Si2H6* + F* → SiH3SiH2* + HF* on Si-terminated tetragonal WSi2(112) by harmonic transition-state theory on RPBE//rev-vdW-DF2 -> log10(kf/s⁻¹) at 200 °C, per site at unit coverages -8.9, log10(kf/s⁻¹) at 300 °C, per site at unit coverages -5.2, log10(kf/s⁻¹) at 400 °C, per site at unit coverages -2.6, log10(k_rev/s⁻¹) at 300 °C, per site at unit coverages 1.1
amorphous In-Ga-Zn-O (In:Ga:Zn = 4:1:1), O atom (bonded to 2 In and 1 Ga; 2.63 Å from the defect) at an O vacancy holding one H (charge +1; as H on metal; the missing O was bonded to 4 In; nearest metals In at 2.0 Å, In at 2.3 Å, In at 2.6 Å, In at 2.6 Å and In at 3.5 Å) by DFT-r2SCAN (remark: not checked against measurements; a learned potential made the glass; without the cell's charged background, about 0.2 eV higher per unit of positive charge; with the core hole its sign may differ) -> initial-state ΔBE(O 1s) vs. the O mean in the defect-free film 0.32 eV, initial-state O 1s core-level binding energy shift relative to the same atom in the defect-free structure 0.35 eV
tetragonal (P42/nmc) phase of Hf0.5Zr0.5O2 doped with Ba on 3.12% of cation sites, with 1.56% of the O sites vacant for charge compensation, lattice-matched to the polar phase's (111) plane under +1% biaxial strain, own minimum-energy orientation, cation disorder from a single Zr16Hf15BaO63 SQS by DFT-PBEsol (remark: not checked against measurements; the tetragonal cell is distorted, and is tetragonal only on average) -> pseudocubic lattice parameter, shortest axis 5.123 Å, bpc (apc ≤ bpc ≤ cpc) 5.134 Å, largest pseudocubic lattice parameter 5.155 Å
O at 6.9 atoms per nm² sandwiched by CsCl-type NiAl(110) on either side, layers listed bottom to top, close-packed directions aligned by r²SCAN + Landauer transport (remark: this method missed its lab check on sharp joins of pure metals; an idealized interface) -> RA product 1.76 fΩ m², ⟨R⟩, average electron reflection probability 64.4 %, area-normalized Landauer conductance 0.3657 ×10¹⁵ S/m²